a learned potential gives amorphous Si54Sr31Ti8Ta7 oxide a mass density (ρ) of 3.545 g/cm3, a number density (ρN) of 67.315 atoms/nm³ and a mean coordination of the cations of 5.126.
r2SCAN+rVV10 predicts that amorphous 32.3Ta2O5-42.1ZrO2-18Y2O3-7.5HfO2 (mol%) (remark: a learned potential made the glass) has a mass density (ρ) of 6.819 g/cm3, a Young's modulus of 107.357 GPa, an average cation coordination of 6.345, an average bond length d_avg of 2.128 Å and a formation energy relative to the pure elements of -3.435 eV per atom.
DFT (r2SCAN) predicts that amorphous Ni83Cu10B7 (remark: a learned potential made the glass) has a mass density (ρ) of 8.818 g/cm3, an average atomic coordination of 12.02, an average bond length d_avg of 2.441 Å and a formation energy relative to the pure elements of 0.096 eV per atom.
a learned potential gives amorphous 66Al2O3-22.6Ta2O5-11.3SiO2 (mol%) a mass density (ρ) of 4.382 g/cm3, a number density (ρN) of 79.160 atoms/nm³ and a mean coordination of the cations of 4.715.
r2SCAN+rVV10 gives amorphous 63.5HfO2-19.8TiO2-12.5SiO2-4.2Ta2O5 (mol%) (remark: a learned potential made the glass) a mass density (ρ) of 7.365 g/cm3, a Young's modulus of 131.964 GPa, an average cation coordination of 5.841, an average bond length d_avg of 2.027 Å and a formation energy relative to the pure elements of -3.483 eV per atom.
r2SCAN+rVV10 predicts that amorphous Ge39Sb19Te22Se20 (remark: a learned potential made the glass) has a mass density (ρ) of 5.38 g/cm3.
r2SCAN+rVV10 predicts that amorphous Ga61Sn29Ge10 oxide (remark: a learned potential made the glass) has a mass density (ρ) of 5.653 g/cm3, a Young's modulus of 113.504 GPa, an average cation coordination of 5.005, an average bond length d_avg of 1.946 Å and a formation energy relative to the pure elements of -1.881 eV per atom.
r2SCAN+rVV10 gives amorphous Ge50Si11Te39 (remark: a learned potential made the glass) a mass density (ρ) of 5.13 g/cm3.
r2SCAN+rVV10 predicts that amorphous 57SiO2·43GeO2 (remark: a learned potential made the glass) has a mass density (ρ) of 2.796 g/cm3, a Young's modulus of 56.073 GPa, an average cation coordination of 4.010, an average bond length d_avg of 1.676 Å and a formation energy relative to the pure elements of -2.431 eV per atom.
r2SCAN+rVV10 predicts that amorphous Ge30Sb17S28Se25 (remark: a learned potential made the glass) has a mass density (ρ) of 4.302 g/cm3, a Young's modulus of 23.792 GPa, an average atomic coordination of 2.797, an average bond length d_avg of 2.451 Å and a formation energy relative to the pure elements of -0.166 eV per atom.
r2SCAN+rVV10 predicts that amorphous 51Al2O3-29P2O5-20Li2O (mol%) (remark: a learned potential made the glass) has a mass density (ρ) of 2.656 g/cm3, a Young's modulus of 80.753 GPa, an average cation coordination of 4.228, an average bond length d_avg of 1.762 Å and a formation energy relative to the pure elements of -2.866 eV per atom.
a learned potential predicts that amorphous Ga10Si10S48.8Se31.2 has a mass density (ρ) of 2.865 g/cm3, a number density (ρN) of 34.454 atoms/nm³ and an average coordination number Z of 2.440.
r2SCAN+rVV10 predicts that amorphous 46GeO2·54TeO2 (remark: a learned potential made the glass) has a mass density (ρ) of 4.966 g/cm3, a Young's modulus of 47.841 GPa, an average cation coordination of 4.125, an average bond length d_avg of 1.864 Å and a formation energy relative to the pure elements of -1.368 eV per atom.
a learned potential gives amorphous As21Sb13Ge6S60 a mass density (ρ) of 3.265 g/cm3, a number density (ρN) of 35.645 atoms/nm³ and an average coordination number Z of 2.476.
r2SCAN+rVV10 gives amorphous 50.3ZnO-29.9GeO2-10.2In2O3-9.6Al2O3 (mol%) (remark: a learned potential made the glass) a mass density (ρ) of 5.120 g/cm3, a Young's modulus of 93.153 GPa, an average cation coordination of 4.573, an average bond length d_avg of 1.948 Å and a formation energy relative to the pure elements of -1.942 eV per atom.
r2SCAN+rVV10 predicts that amorphous 70.9Ta2O5-10.9Nb2O5-18.2HfO2 (mol%) (remark: a learned potential made the glass) has a mass density (ρ) of 7.16 g/cm3.